crystal; system; method; remark; result
the aqueous cleavage of the Ge-H bond of GeH(GeH3)2-H (a cluster model of germanium) by water (helped by HF); 3 further explicit waters, etchant at 1 mol/L, direct path with no adduct; PBE0-D3(BJ)/SMD//B3LYP-D4; "this method missed its lab check; the change with temperature is unreliable; ωB97M-V's barriers for Ge and SiGe are far above those from measured etch rates"; log10 of the Eyring rate per bond in s⁻¹ (80 °C, 1 mol/L of etchant) -11.1
Ge–O bond cleavage in Ge(OH)3-OGeH3 (a cluster model of GeO2) by HCl in aqueous solution; 3 extra explicit H2O, [preassociated etchant] = 1 M, associative mechanism; r2SCAN-D4/SMD//B3LYP-D4; "this method missed its lab check; the change with temperature is unreliable"; log10 of the Eyring rate per bond in s⁻¹ (80 °C, 1 mol/L of preassociated etchant) 6.7
HF2⁻ attack on a Si(NH2)3-NHCH3 cluster representing SiCN with Si–N bond rupture in aqueous medium; microsolvated by 3 extra waters, 1 mol/L etchant, associative route; PBE0-D3(BJ)/SMD//B3LYP-D4; "this method missed its lab check; the change with temperature is unreliable; ωB97M-V's Si-N barriers are far below those from measured etch rates"; log10 of the Eyring rate per bond in s⁻¹ (80 °C, 1 mol/L of etchant) 6.6
the aqueous cleavage of the Si-O bond of Si(OH)2-O in the ring Si(OH)2O(SiH2O) (a cluster model of strained SiO2) by acid hydrolysis with H3O⁺; 3 further explicit waters, etchant at 1 mol/L, associative path; r2SCAN-D4/SMD//B3LYP-D4; "this method missed its lab check; the change with temperature is unreliable; probably too high, as the hydronium must stay beside the bond"; "log10 of the Eyring rate per bond in s⁻¹ (80 °C, 1 mol/L of etchant) 4.5; log10 of the Eyring rate per bond in s⁻¹ (160 °C, 1 mol/L of etchant) 4.3"
Si–O bond cleavage in Si(OSiH3)2(OH)-OH (a cluster model of SiO2) by HF in aqueous solution; microsolvated by 3 extra waters, 1 mol/L etchant, associative route; PBE0-D3(BJ)/SMD//B3LYP-D4; "this method missed its lab check; the change with temperature is unreliable"; log10 of the Eyring rate per bond in s⁻¹ (80 °C, 1 mol/L of etchant) 2.7
aqueous-phase Si–O bond scission by HF + H3O⁺ in the SiO2 model cluster Si(OSiH3)(OH)2-OH; 3 extra explicit H2O, [preassociated etchant] = 1 M, associative mechanism; LC-ωPBE-D3(BJ)/SMD//B3LYP-D4; "this method missed its lab check; the change with temperature is unreliable"; log10 of the Eyring rate per bond in s⁻¹ (80 °C, 1 mol/L of preassociated etchant) 0.9
the aqueous oxidation of the Ge-H bond of GeH2(SiH3)-H (a cluster model of SiGe) by peracetic acid; 3 further explicit waters, etchant at 1 mol/L, one-step oxidation; PBE0-D3(BJ)/SMD//B3LYP-D4; "this method missed its lab check; the change with temperature is unreliable; B3LYP-D4 and ωB97M-V disagree, so the saddle may be misplaced; ωB97M-V's barriers for Ge and SiGe are far above those from measured etch rates"; log10 of the Eyring rate per bond in s⁻¹ (80 °C, 1 mol/L of etchant) -3.9
oxidative attack of aqueous HO2⁻ on the Ge–Si bond of the GeHF2–SiH3 cluster model of SiGe; reactants plus 3 explicit H2O, etchant conc. 1 M, multistep oxidative route; LC-ωPBE-D3(BJ)/SMD//B3LYP-D4; "this method missed its lab check; the change with temperature is unreliable; ωB97M-V's barriers for Ge and SiGe are far above those from measured etch rates"; log10 of the Eyring rate per bond in s⁻¹ (80 °C, 1 mol/L of etchant) 2.0